Relaxed structures from a DFT study of an O vacancy near the interface of HfSiO4 on Si(001)

They can include metastable forms and reference structures, such as a clean host or a free molecule. Learned potentials proposed many of the starting structures, and made any amorphous part.

A periodic cell (H4Hf19O87Si123, charge -1, net moment 1 μB), relaxed in r2SCAN:
233
Lattice="10.8885 0 0 0 10.8885 0 -1.2979 0.0441 32.6726" pbc="T T T"
O 9.263 1.448 0.147
O 1.218 3.953 0.08
O 3.598 6.831 0.065
Si 4.831 5.785 0.431
Si 5.629 10.259 0.444
Si 0.26 5.238 0.466
Si 8.117 2.518 0.636
Si 7.442 8.672 0.637
Si 10.364 0.363 0.699
Si 2.555 7.939 0.723
Si 2.293 2.901 0.765
Si 9.335 4.2 1.745
Si 6.489 1.258 1.771
Si 6.457 6.889 1.799
Si 3.857 4.172 1.917
Si 3.847 9.546 1.858
Si 9.199 9.592 1.9
Si 1.054 1.429 2.06
Si 1.111 6.748 2.068
Si 7.898 5.512 3.105
Si 2.481 0.017 3.249
Si 5.206 2.708 3.167
Si 10.57 8.196 3.241
Si 7.863 0.051 3.296
Si 10.591 2.867 3.306
Si 5.133 8.171 3.292
Si 2.516 5.454 3.399
Si 6.575 4.111 4.521
Si 3.821 1.409 4.6
Si 9.233 1.451 4.624
Si 9.202 6.842 4.589
Si 1.093 9.549 4.594
Si 6.508 9.556 4.641
Si 1.091 4.127 4.706
Si 3.832 6.853 4.719
Si 10.625 0.061 5.941
Si 5.16 0.052 5.988
Si 2.457 2.737 6.005
Si 7.891 2.798 5.979
Si 5.229 5.457 5.965
Si 10.588 5.516 5.986
Si 2.436 8.224 6.013
Si 7.875 8.196 5.988
Si 6.534 1.425 7.334
Si 3.834 4.124 7.328
Si 9.262 9.583 7.309
Si 1.087 1.386 7.366
Si 9.25 4.144 7.366
Si 6.541 6.83 7.375
Si 1.065 6.866 7.352
Si 3.799 9.589 7.375
Si 2.443 0.049 8.746
Si 7.901 0.05 8.671
Si -0.272 2.77 8.713
Si 5.186 2.782 8.696
Si 2.458 5.499 8.666
Si 7.903 5.491 8.748
Si -0.278 8.238 8.694
Si 5.167 8.207 8.719
Si 1.121 4.144 10.05
Si 3.84 1.432 10.061
Si 9.234 1.402 10.067
Si 6.521 4.128 10.102
Si 3.784 6.849 10.078
Si 9.264 6.889 10.074
Si 1.075 9.56 10.095
Si 6.556 9.582 10.062
Si -0.294 0.04 11.423
Si 5.201 0.072 11.409
Si 7.858 2.732 11.441
Si 2.51 2.811 11.404
Si -0.237 5.528 11.384
Si 5.155 5.516 11.446
Si 7.901 8.231 11.445
Si 2.437 8.205 11.46
Si 1.148 1.406 12.676
Si 9.259 4.156 12.67
Si 1.078 6.846 12.846
Si 6.503 6.899 12.803
Si 3.848 9.601 12.755
Si 9.235 9.594 12.845
Si 6.5 1.389 12.883
Si 3.837 4.149 12.856
Si -0.213 2.795 13.918
Si 7.872 5.451 14.037
Si 2.492 0.088 14.067
Si 2.475 5.515 14.211
Si -0.302 8.214 14.195
Si 5.191 8.319 14.185
Si 5.161 2.772 14.273
Si 7.849 10.904 14.258
Si 9.341 1.499 15.295
Si 1.054 4.072 15.413
Si 9.091 6.861 15.446
Si 1.177 9.611 15.439
Si 3.867 6.916 15.545
Si 3.716 1.417 15.617
Si 6.62 4.125 15.562
Si 6.512 9.582 15.788
Si -0.113 0.251 16.621
Si -0.51 5.314 16.579
Si 5.63 5.917 16.699
Si 8.348 3.001 16.778
Si 2.756 8.543 16.832
Si 2.015 2.5 16.885
Si 7.315 7.586 16.875
Si 4.929 10.902 17.09
O 9.364 4.213 17.273
O 0.894 1.337 17.435
O 3.85 9.636 17.612
H 9.968 10.387 17.612
O 0.326 6.174 17.677
O 8.121 2.063 18.074
H 5.259 5.551 18.088
O 2.096 8.155 18.288
O 2.391 3.036 18.369
O 7.615 7.538 18.496
Hf 0.58 7.146 19.312
Si 4.755 0.919 19.386
O 3.101 0.596 19.554
O 9.895 8.539 19.749
O -0.348 0.431 19.812
Hf 3.185 9.366 19.847
Hf 8.809 1.715 19.911
Hf 1.497 2.053 19.899
O 5.061 2.381 20.038
O 9.797 5.865 19.993
O -0.14 3.228 20.118
O 4.136 7.685 20.138
O 7.478 0.368 20.229
O 4.303 4.997 20.206
Hf 8.232 7.275 20.334
O 1.248 9.199 20.312
O 8.302 3.623 20.433
O 1.919 6.216 20.351
O 5.178 10.491 20.356
Si -0.251 9.823 20.477
Si 9.702 4.364 20.696
Si 3.496 6.306 20.744
Si 4.242 3.533 20.9
O 2.708 3.081 21.042
O 7.581 8.979 21.236
Si 6.584 10.345 21.366
O 7.019 6.214 21.627
O 1.353 0.919 21.856
O 3.147 9.731 22.025
O -0.652 9.875 22.041
O 9.298 1.629 22.068
O 9.947 4.707 22.273
O 3.622 6.479 22.332
O 9.268 7.34 22.338
O 4.931 3.785 22.393
O 5.703 9.226 22.548
O 6.868 0.559 22.581
Si 2.634 0.262 22.676
O 3.81 1.305 22.905
Si 7.982 1.642 23.079
Si 9.633 6.006 23.201
Hf 7.315 7.998 23.157
Hf -0.213 0.372 23.275
O 7.318 3.088 23.341
Hf 6.525 5.022 23.268
Hf 4.098 8.16 23.275
O 5.721 6.957 23.87
O 8.22 5.853 24.024
O 2.048 7.967 23.976
Hf 4.569 2.654 24.13
O 1.821 10.869 24.068
O 0.014 6.154 24.171
O 8.86 0.958 24.312
O 7.807 9.118 24.642
Si 1.321 6.795 24.85
O -0.262 9.999 24.927
O 5.69 1.308 24.978
O 5.598 4.374 25.121
O 3.949 9.165 25.134
O 2.425 5.647 25.185
O 3.015 3.101 25.281
Hf 1.723 9.415 25.689
Hf 8.839 10.298 25.769
Si 2.528 4.367 26.171
O 0.951 7.66 26.171
Si 5.9 1.089 26.542
Si 4.508 9.253 26.66
O 7.427 0.654 26.902
O 9.817 1.16 26.928
O 1.071 4.25 26.907
O 5.646 8.165 27.048
O 5.027 10.729 27.021
Hf 5.702 4.413 27.16
O 1.189 10.618 27.179
O 5.625 2.485 27.277
O 3.588 4.59 27.411
O 8.974 9.156 27.386
O 3.149 9.089 27.507
O 7.619 4.709 27.703
Si 0.196 0.76 27.795
O 1.12 1.998 28.377
O 5.18 6.13 28.615
Si 5.792 7.638 28.601
Hf 8.396 1.081 28.655
Hf 0.597 4.087 28.754
O 9.563 3.2 28.853
Si 8.47 8.875 28.887
O 3.527 0.828 29.047
Si 8.641 4.593 28.953
O -0.926 5.603 29.036
O 7.377 7.664 28.977
O -0.598 0.284 29.163
O 7.833 10.251 29.447
O 5.245 3.792 29.543
Si 2.299 1.682 29.56
O 1.616 5.707 29.62
O 4.901 8.549 29.575
Hf 3.683 5.031 29.687
Hf 3.346 9.764 29.663
O 7.175 2.064 29.771
O -1.093 8.496 29.812
O 2.402 3.297 29.866
O 1.61 8.771 29.916
O 7.721 4.547 30.298
Si 6.552 3.392 30.418
Hf 0.179 7.009 30.393
O 1.563 0.668 30.599
Hf 0.183 10.098 30.737
O 3.966 5.391 31.576
O 3.85 10.256 31.559
O -0.941 6.095 31.718
H 6.573 8.314 31.94
O 6.133 3.196 31.957
O -1.04 10.8 32.047
O 0.404 8.427 32.052
H 1.7 2.244 32.341

A periodic cell (H4Hf19O87Si123), relaxed in r2SCAN:
233
Lattice="10.8885 0 0 0 10.8885 0 -1.2979 0.0441 32.6726" pbc="T T T"
O 9.26 1.448 0.143
O 1.215 3.951 0.072
O 3.603 6.832 0.067
Si 4.835 5.785 0.42
Si 5.63 10.259 0.434
Si 0.259 5.239 0.452
Si 8.114 2.519 0.626
Si 7.443 8.671 0.622
Si 10.363 0.363 0.688
Si 2.293 2.899 0.749
Si 2.556 7.94 0.713
Si 9.335 4.201 1.732
Si 6.488 1.258 1.759
Si 6.46 6.89 1.787
Si 3.848 9.547 1.848
Si 3.857 4.17 1.903
Si 9.198 9.591 1.886
Si 1.053 1.43 2.047
Si 1.111 6.747 2.056
Si 7.899 5.512 3.091
Si 2.48 0.017 3.235
Si 5.204 2.707 3.153
Si 10.57 8.195 3.227
Si 7.863 0.05 3.281
Si 10.59 2.867 3.291
Si 5.134 8.172 3.278
Si 2.515 5.452 3.384
Si 6.573 4.111 4.505
Si 3.819 1.409 4.585
Si 9.233 1.45 4.607
Si 9.201 6.842 4.574
Si 1.092 9.549 4.578
Si 6.508 9.557 4.626
Si 1.09 4.126 4.69
Si 3.831 6.852 4.7
Si 10.624 0.06 5.927
Si 5.159 0.051 5.975
Si 2.455 2.737 5.992
Si 7.889 2.797 5.965
Si 5.227 5.456 5.951
Si 10.588 5.515 5.973
Si 2.436 8.223 5.998
Si 7.874 8.196 5.975
Si 6.532 1.424 7.32
Si 3.832 4.124 7.313
Si 1.064 6.865 7.337
Si 9.261 9.582 7.295
Si 1.084 1.385 7.351
Si 9.249 4.142 7.35
Si 6.539 6.829 7.36
Si 3.798 9.587 7.36
Si 2.441 0.047 8.736
Si 7.9 0.048 8.663
Si -0.275 2.769 8.704
Si 5.183 2.783 8.688
Si 2.456 5.497 8.66
Si 7.9 5.489 8.737
Si -0.28 8.237 8.685
Si 5.165 8.207 8.711
Si 1.117 4.143 10.04
Si 3.837 1.432 10.052
Si 9.233 1.4 10.059
Si 6.517 4.131 10.093
Si 3.782 6.849 10.071
Si 9.261 6.887 10.063
Si 1.071 9.56 10.086
Si 6.553 9.583 10.054
Si -0.298 0.038 11.425
Si 5.196 0.071 11.409
Si 7.855 2.732 11.442
Si 2.506 2.811 11.406
Si -0.241 5.526 11.384
Si 5.151 5.512 11.448
Si 7.9 8.228 11.445
Si 2.434 8.206 11.461
Si 1.142 1.407 12.679
Si 9.257 4.152 12.671
Si 1.076 6.843 12.845
Si 6.505 6.89 12.805
Si 3.846 9.599 12.756
Si 9.234 9.59 12.844
Si 6.494 1.388 12.88
Si 3.834 4.147 12.859
Si -0.219 2.793 13.935
Si 2.491 0.083 14.081
Si 7.869 5.443 14.053
Si 2.47 5.511 14.223
Si -0.307 8.209 14.201
Si 5.186 8.319 14.201
Si 5.157 2.772 14.283
Si 7.847 10.902 14.261
Si 9.333 1.493 15.305
Si 1.046 4.075 15.429
Si 1.169 9.604 15.446
Si 9.087 6.861 15.457
Si 3.716 1.416 15.628
Si 6.612 4.122 15.58
Si 3.863 6.909 15.56
Si 6.508 9.594 15.799
Si -0.124 0.24 16.631
Si -0.515 5.319 16.604
Si 5.627 5.915 16.722
Si 8.344 2.995 16.799
Si 2.007 2.497 16.904
Si 7.313 7.591 16.898
Si 2.747 8.54 16.854
Si 4.919 10.894 17.111
O 9.355 4.213 17.281
O 0.888 1.328 17.42
O 3.849 9.627 17.611
H 9.959 10.378 17.624
O 0.326 6.182 17.686
O 8.123 2.046 18.082
H 5.261 5.557 18.114
O 2.079 8.164 18.3
O 2.383 3.026 18.384
O 7.615 7.536 18.508
Hf 0.577 7.142 19.339
Si 4.757 0.912 19.406
O 3.103 0.589 19.553
O -0.344 0.422 19.82
O 9.894 8.537 19.759
Hf 8.812 1.701 19.931
Hf 1.501 2.053 19.939
Hf 3.183 9.364 19.887
O 5.064 2.377 20.042
O 9.8 5.859 20.001
O -0.133 3.226 20.132
O 4.14 7.679 20.116
O 7.474 0.36 20.236
O 4.314 4.991 20.206
O 1.245 9.182 20.338
O 8.306 3.615 20.431
O 1.929 6.209 20.352
Hf 8.232 7.268 20.358
O 5.176 10.485 20.369
Si -0.253 9.816 20.495
Si 9.702 4.358 20.707
Si 3.508 6.304 20.742
Si 4.254 3.533 20.911
O 2.718 3.084 21.059
O 7.585 8.975 21.25
Si 6.585 10.339 21.384
O 7.02 6.209 21.635
O 1.362 0.912 21.862
O 3.151 9.726 22.035
O 9.3 1.624 22.071
O -0.655 9.874 22.056
O 9.942 4.701 22.283
O 3.638 6.485 22.327
O 9.274 7.335 22.34
O 4.942 3.782 22.401
O 6.873 0.559 22.591
O 5.705 9.222 22.559
Si 2.64 0.259 22.691
O 3.818 1.301 22.905
Si 7.988 1.64 23.089
Si 9.638 6.004 23.211
Hf 7.321 7.994 23.175
Hf -0.208 0.368 23.293
O 7.334 3.091 23.349
Hf 6.531 5.014 23.286
Hf 4.109 8.152 23.296
O 5.726 6.954 23.886
O 8.223 5.862 24.033
O 2.058 7.964 23.985
Hf 4.565 2.652 24.141
O 1.824 10.869 24.08
O 0.02 6.155 24.174
O 8.87 0.959 24.318
O 7.808 9.125 24.648
Si 1.328 6.792 24.856
O -0.258 9.995 24.936
O 5.688 1.306 24.982
O 5.598 4.369 25.122
O 3.955 9.171 25.141
O 2.433 5.642 25.183
O 3.01 3.094 25.287
Hf 1.728 9.41 25.703
Hf 8.842 10.298 25.781
Si 2.526 4.364 26.174
O 0.958 7.653 26.178
Si 5.902 1.09 26.547
Si 4.515 9.256 26.666
O 7.429 0.656 26.903
O -1.07 1.159 26.927
O 1.068 4.253 26.905
O 5.03 10.732 27.032
O 5.652 8.168 27.052
Hf 5.703 4.414 27.167
O 1.187 10.61 27.192
O 5.629 2.487 27.28
O 3.586 4.588 27.414
O 8.971 9.151 27.39
O 3.152 9.089 27.509
O 7.618 4.714 27.704
Si 0.196 0.761 27.797
O 1.123 1.999 28.373
O 5.178 6.132 28.614
Si 5.792 7.64 28.605
Hf 8.395 1.087 28.658
Hf 0.596 4.087 28.752
O 9.562 3.204 28.853
Si 8.465 8.878 28.891
O 3.529 0.83 29.044
Si 8.641 4.598 28.954
O -0.925 5.607 29.035
O 7.375 7.665 28.988
O -0.6 0.292 29.166
O 7.832 10.256 29.449
O 5.247 3.797 29.536
Si 2.302 1.684 29.556
O 1.616 5.708 29.617
O 4.897 8.55 29.578
Hf 3.68 5.033 29.679
Hf 3.343 9.765 29.654
O 7.174 2.067 29.776
O -1.094 8.501 29.812
O 2.402 3.299 29.866
O 1.607 8.768 29.911
O 7.722 4.551 30.3
Si 6.551 3.398 30.414
Hf 0.178 7.011 30.379
O 1.567 0.666 30.594
Hf 0.185 10.098 30.729
O 3.97 5.391 31.571
O 3.848 10.258 31.555
O -0.942 6.099 31.712
H 6.576 8.312 31.928
O 6.128 3.203 31.955
O 0.406 8.428 32.048
O -1.038 10.799 32.044
H 1.699 2.239 32.329

A periodic cell (H4Hf19O87Si123), relaxed in r2SCAN:
233
Lattice="10.8885 0 0 0 10.8885 0 -1.2979 0.0441 32.6726" pbc="T T T"
O 9.285 1.463 0.132
O 1.242 3.961 0.064
O 3.628 6.845 0.06
Si 4.853 5.788 0.405
Si 5.641 10.26 0.402
Si 0.273 5.237 0.454
Si 8.129 2.523 0.621
Si 7.466 8.683 0.604
Si 10.384 0.377 0.687
Si 2.319 2.903 0.737
Si 2.568 7.943 0.698
Si 6.508 1.257 1.75
Si 9.355 4.204 1.73
Si 6.487 6.898 1.768
Si 3.866 9.555 1.83
Si 3.884 4.176 1.893
Si 9.22 9.602 1.879
Si 1.08 1.441 2.043
Si 1.134 6.751 2.05
Si 5.238 2.72 3.146
Si 7.929 5.53 3.085
Si 2.515 0.033 3.229
Si 10.602 8.211 3.22
Si 7.891 0.062 3.276
Si 10.622 2.881 3.288
Si 5.165 8.186 3.261
Si 2.548 5.463 3.377
Si 6.609 4.127 4.5
Si 3.856 1.425 4.583
Si 9.267 1.463 4.602
Si 9.236 6.859 4.57
Si 1.128 9.564 4.574
Si 6.54 9.569 4.619
Si 1.125 4.142 4.687
Si 3.868 6.867 4.691
Si -0.224 0.08 5.924
Si 5.268 5.477 5.947
Si 5.201 0.07 5.973
Si 2.496 2.759 5.991
Si 7.933 2.818 5.961
Si 10.63 5.537 5.97
Si 2.48 8.241 5.994
Si 7.913 8.217 5.973
Si 6.58 1.445 7.319
Si 3.877 4.147 7.313
Si 9.295 4.164 7.349
Si 1.11 6.886 7.338
Si 9.304 9.605 7.294
Si 1.127 1.407 7.351
Si 6.582 6.849 7.359
Si 3.844 9.607 7.36
Si 2.491 0.074 8.735
Si 7.953 0.077 8.669
Si -0.224 2.797 8.708
Si 5.236 2.808 8.685
Si 2.506 5.522 8.665
Si 7.951 5.515 8.736
Si 5.215 8.232 8.716
Si -0.229 8.267 8.684
Si 3.891 1.458 10.049
Si 9.29 1.43 10.069
Si 1.172 4.167 10.051
Si 6.572 4.156 10.092
Si 3.832 6.875 10.079
Si 9.316 6.916 10.06
Si 1.125 9.591 10.089
Si 6.607 9.612 10.06
Si -0.226 0.079 11.438
Si 5.246 0.101 11.413
Si 2.573 2.835 11.417
Si 7.91 2.765 11.449
Si 5.21 5.537 11.45
Si -0.181 5.566 11.386
Si 7.966 8.265 11.447
Si 2.49 8.244 11.469
Si 1.229 1.43 12.71
Si 9.321 4.191 12.668
Si 6.563 6.927 12.794
Si 3.899 9.637 12.775
Si 9.307 9.629 12.848
Si 6.543 1.419 12.883
Si 3.901 4.174 12.871
Si 1.133 6.886 12.855
Si -0.132 2.848 13.926
Si 7.933 5.494 14.041
Si 7.906 0.048 14.25
Si 2.572 0.108 14.15
Si 2.542 5.556 14.22
Si -0.228 8.268 14.226
Si 5.249 8.351 14.199
Si 5.212 2.79 14.309
Si 9.406 1.535 15.258
Si 1.13 4.13 15.433
Si 9.141 6.922 15.445
Si 1.251 9.628 15.533
Si 6.679 4.168 15.558
Si 3.929 6.951 15.568
Si 3.796 1.444 15.719
Si 6.569 9.625 15.788
Si -0.086 0.296 16.631
Si -0.428 5.414 16.575
Si 8.455 3.083 16.725
Si 5.687 5.939 16.718
Si 2.052 2.551 16.94
Si 7.357 7.627 16.897
Si 2.859 8.552 16.949
O 9.442 4.304 17.238
Si 5.037 10.894 17.186
O 0.876 1.425 17.412
H 9.964 10.455 17.612
O 0.363 6.322 17.66
O 3.985 9.628 17.695
O 8.275 2.144 18.015
H 5.316 5.583 18.113
O 2.395 3.08 18.42
O 2.274 8.106 18.42
O 7.583 7.591 18.527
Hf 0.587 7.182 19.376
Si 5.673 0.896 19.451
O 2.677 0.41 19.583
O -0.383 0.414 19.837
O 9.823 8.569 19.765
O 7.225 0.728 19.887
Hf 8.887 1.835 19.883
Hf 1.537 1.999 19.925
O 5.12 2.35 19.971
O 9.781 5.918 19.994
Hf 3.146 9.46 19.958
O -0.185 3.231 20.125
O 4.264 4.983 20.271
O 8.289 3.689 20.396
O 1.822 6.102 20.395
Hf 8.202 7.321 20.374
O 1.179 9.079 20.362
Si -0.276 9.814 20.507
O 5.162 10.48 20.462
Si 9.7 4.413 20.688
O 3.946 7.686 20.805
Si 4.285 3.458 20.862
Si 3.341 6.149 20.963
O 2.772 2.989 21.071
O 7.438 9.043 21.314
O 6.998 6.21 21.599
Si 6.278 10.162 21.689
O 1.263 0.977 21.981
O 9.208 1.561 22.009
O 3.04 9.762 22.096
O -0.686 9.854 22.065
O 9.894 4.736 22.273
O 4.976 3.678 22.365
O 9.204 7.36 22.374
O 6.789 0.591 22.469
O 3.357 6.079 22.57
Si 2.548 0.281 22.762
O 5.552 9.19 22.781
O 3.768 1.266 22.978
Si 7.931 1.623 23.047
Hf 6.473 4.959 23.224
Si 9.559 6.01 23.224
Hf 3.86 7.95 23.158
Hf 7.229 7.903 23.24
Hf -0.275 0.343 23.313
O 7.374 3.102 23.297
O 5.594 6.846 23.772
O 1.88 7.906 23.921
O 8.123 5.886 24.023
Hf 4.492 2.665 24.141
O -0.108 6.099 24.25
O 1.746 10.866 24.154
O 8.765 0.901 24.278
O 7.707 9.064 24.686
O 5.752 1.386 24.904
Si 1.221 6.75 24.872
O -0.343 9.949 24.938
O 5.568 4.35 25.095
O 3.82 8.972 25.083
O 2.349 5.635 25.215
O 2.943 3.084 25.3
Hf 1.669 9.373 25.712
Hf 8.773 10.259 25.783
Si 2.463 4.351 26.188
O 0.893 7.627 26.192
Si 5.86 1.076 26.469
Si 4.45 9.191 26.567
O 4.934 10.707 26.788
O 7.355 0.609 26.909
O 9.755 1.121 26.915
O 1.011 4.232 26.925
O 5.612 8.154 27.021
Hf 5.658 4.379 27.143
O 5.549 2.447 27.241
O 1.104 10.543 27.214
O 3.543 4.569 27.411
O 8.927 9.131 27.396
O 3.12 9.085 27.479
O 7.575 4.67 27.685
Si 0.133 0.729 27.791
O 1.084 1.963 28.341
O 5.14 6.108 28.584
Si 5.746 7.62 28.573
Hf 8.333 1.056 28.655
O 9.518 3.173 28.845
Hf 0.552 4.048 28.767
Si 8.602 4.572 28.935
Si 8.418 8.852 28.896
O 3.518 0.796 28.973
O -0.964 5.579 29.025
O 7.328 7.64 28.968
O -0.658 0.29 29.173
Si 2.29 1.647 29.496
O 5.213 3.772 29.526
O 4.853 8.525 29.549
O 7.78 10.227 29.456
O 1.58 5.67 29.625
Hf 3.305 9.745 29.628
Hf 3.648 5.01 29.664
O 7.128 2.047 29.776
O 2.38 3.257 29.832
O -1.137 8.481 29.813
O 1.572 8.73 29.883
O 7.686 4.538 30.281
Si 6.518 3.386 30.41
Hf 0.151 6.992 30.364
O 1.574 0.607 30.532
Hf 0.16 10.072 30.707
O 3.849 10.253 31.524
O 3.961 5.38 31.552
O -0.958 6.091 31.709
H 6.61 8.324 31.912
O 6.12 3.202 31.958
O 0.403 8.413 32.034
O -1.015 10.802 32.046
H 1.712 2.239 32.308

A periodic cell (H4Hf19O87Si123, charge +1, net moment 1 μB), relaxed in r2SCAN:
233
Lattice="10.8885 0 0 0 10.8885 0 -1.2979 0.0441 32.6726" pbc="T T T"
O 9.259 1.45 0.143
O 1.213 3.95 0.071
O 3.608 6.835 0.072
Si 0.261 5.242 0.441
Si 4.838 5.785 0.411
Si 5.63 10.26 0.425
Si 8.114 2.522 0.618
Si 7.444 8.672 0.611
Si 10.363 0.365 0.682
Si 2.293 2.897 0.74
Si 2.556 7.943 0.706
Si 9.337 4.203 1.722
Si 6.488 1.258 1.75
Si 6.462 6.892 1.778
Si 3.849 9.548 1.842
Si 3.857 4.17 1.892
Si 9.197 9.591 1.877
Si 1.053 1.432 2.042
Si 1.112 6.747 2.048
Si 5.205 2.707 3.144
Si 7.9 5.514 3.082
Si 2.481 0.018 3.228
Si 10.57 8.195 3.217
Si 7.863 0.051 3.273
Si 10.589 2.87 3.284
Si 5.136 8.172 3.27
Si 2.517 5.451 3.375
Si 6.574 4.112 4.492
Si 3.819 1.41 4.574
Si 9.232 1.451 4.596
Si 9.202 6.843 4.563
Si 1.091 9.549 4.567
Si 6.509 9.557 4.614
Si 1.09 4.128 4.68
Si 3.832 6.852 4.688
Si 10.623 0.06 5.92
Si 5.229 5.456 5.944
Si 5.159 0.051 5.968
Si 2.456 2.737 5.986
Si 7.888 2.798 5.958
Si 10.587 5.516 5.967
Si 2.436 8.223 5.99
Si 7.874 8.197 5.968
Si 1.083 1.386 7.339
Si 6.531 1.425 7.309
Si 3.833 4.125 7.302
Si 9.247 4.143 7.339
Si 6.538 6.829 7.347
Si 1.064 6.867 7.327
Si 3.797 9.588 7.347
Si 9.26 9.583 7.284
Si 2.44 0.047 8.732
Si 7.898 0.048 8.659
Si -0.276 2.768 8.701
Si 5.181 2.782 8.686
Si 2.457 5.498 8.656
Si 7.899 5.489 8.735
Si -0.282 8.238 8.682
Si 5.164 8.208 8.707
Si 3.834 1.43 10.042
Si 9.231 1.4 10.05
Si 1.116 4.143 10.029
Si 6.55 9.584 10.043
Si 6.515 4.131 10.085
Si 3.782 6.851 10.062
Si 9.259 6.888 10.054
Si 1.072 9.56 10.077
Si -0.301 0.037 11.426
Si 5.192 0.071 11.41
Si 7.854 2.731 11.442
Si 2.503 2.812 11.409
Si -0.241 5.525 11.382
Si 7.896 8.228 11.445
Si 5.15 5.511 11.451
Si 2.435 8.208 11.463
Si 1.139 1.404 12.672
Si 9.254 4.155 12.662
Si 1.076 6.842 12.837
Si 6.498 6.896 12.8
Si 3.845 9.6 12.754
Si 9.229 9.588 12.837
Si 6.491 1.388 12.873
Si 3.834 4.147 12.855
Si -0.224 2.795 13.944
Si 2.487 0.086 14.09
Si 7.869 5.443 14.058
Si 2.47 5.514 14.227
Si -0.307 8.206 14.2
Si 5.181 8.319 14.212
Si 5.155 2.772 14.287
Si 7.838 10.898 14.259
Si 9.324 1.484 15.296
Si 1.052 4.073 15.424
Si 1.164 9.596 15.438
Si 9.087 6.862 15.452
Si 3.718 1.417 15.627
Si 6.611 4.122 15.576
Si 3.859 6.908 15.566
Si 6.506 9.595 15.799
Si -0.137 0.228 16.625
Si -0.51 5.32 16.613
Si 5.623 5.908 16.73
Si 8.345 2.986 16.807
Si 2 2.49 16.916
Si 7.314 7.587 16.909
Si 2.743 8.545 16.866
Si 4.918 10.898 17.124
O 9.361 4.206 17.267
O 0.88 1.318 17.385
O 3.847 9.633 17.6
H 9.951 10.369 17.623
O 0.326 6.191 17.68
O 8.127 2.037 18.081
H 5.255 5.543 18.119
O 2.064 8.178 18.301
O 2.368 3.015 18.39
O 7.616 7.537 18.51
Si 4.754 0.914 19.42
Hf 0.574 7.144 19.351
O 3.101 0.591 19.554
O -0.339 0.419 19.822
O 9.892 8.54 19.761
Hf 8.815 1.694 19.945
Hf 3.18 9.369 19.918
Hf 1.505 2.061 19.98
O 5.064 2.381 20.043
O 9.802 5.859 19.998
O -0.127 3.23 20.14
O 4.141 7.682 20.089
O 7.469 0.359 20.238
O 4.323 4.994 20.201
O 1.937 6.209 20.342
O 8.309 3.613 20.421
Hf 8.23 7.268 20.373
O 1.241 9.17 20.354
O 5.173 10.487 20.378
Si -0.254 9.815 20.505
Si 9.701 4.359 20.711
Si 3.518 6.31 20.732
Si 4.266 3.543 20.919
O 2.727 3.099 21.073
O 7.585 8.977 21.255
Si 6.585 10.339 21.395
O 7.022 6.208 21.637
O 1.369 0.913 21.868
O 3.152 9.728 22.042
O 9.301 1.624 22.069
O -0.657 9.879 22.063
O 9.935 4.703 22.285
O 3.647 6.499 22.313
O 9.278 7.336 22.335
O 4.952 3.788 22.405
O 6.876 0.564 22.595
O 5.705 9.224 22.564
Si 2.646 0.261 22.705
O 3.824 1.304 22.903
Si 7.993 1.643 23.094
Si 9.642 6.008 23.213
Hf 7.325 7.995 23.186
Hf -0.206 0.366 23.308
Hf 6.539 5.011 23.299
Hf 4.116 8.15 23.313
O 7.348 3.097 23.35
O 5.73 6.956 23.895
O 8.227 5.877 24.037
O 2.065 7.965 23.989
Hf 4.562 2.657 24.148
O 1.827 10.873 24.089
O 0.027 6.158 24.171
O 8.877 0.961 24.32
O 7.807 9.134 24.649
Si 1.334 6.792 24.858
O -0.256 9.994 24.942
O 5.69 1.314 24.983
O 5.599 4.371 25.121
O 3.956 9.176 25.148
O 2.439 5.641 25.18
O 3.008 3.092 25.292
Hf 1.731 9.408 25.714
Hf 8.843 10.3 25.789
Si 2.525 4.365 26.175
O 0.964 7.65 26.182
Si 5.904 1.097 26.549
Si 4.52 9.263 26.671
O 7.43 0.658 26.902
O -1.069 1.159 26.926
O 1.065 4.259 26.902
O 5.028 10.741 27.032
O 5.657 8.177 27.058
Hf 5.704 4.42 27.171
O 1.182 10.602 27.205
O 5.635 2.493 27.281
O 3.585 4.589 27.416
O 8.968 9.149 27.392
O 3.155 9.092 27.512
O 7.617 4.723 27.706
Si 0.195 0.764 27.799
O 1.125 2.002 28.368
O 5.174 6.138 28.613
Si 5.79 7.645 28.61
Hf 8.393 1.094 28.659
Hf 0.595 4.088 28.748
O 9.561 3.21 28.851
Si 8.46 8.882 28.894
O 3.534 0.832 29.041
Si 8.641 4.605 28.954
O -0.925 5.614 29.034
O 7.372 7.669 28.998
O -0.604 0.303 29.169
O 7.83 10.262 29.449
O 5.248 3.803 29.533
Si 2.305 1.687 29.55
O 1.616 5.711 29.614
O 4.893 8.554 29.582
Hf 3.338 9.768 29.646
Hf 3.677 5.036 29.672
O 7.174 2.071 29.782
O -1.097 8.508 29.812
O 2.401 3.301 29.864
O 1.602 8.766 29.907
O 7.723 4.557 30.301
Si 6.551 3.405 30.412
Hf 0.177 7.015 30.365
O 1.571 0.664 30.586
Hf 0.185 10.1 30.721
O 3.973 5.391 31.568
O 3.844 10.262 31.553
O -0.941 6.105 31.708
H 6.58 8.31 31.919
O 6.125 3.211 31.954
O 0.407 8.431 32.046
O -1.033 10.8 32.046
H 1.696 2.232 32.323
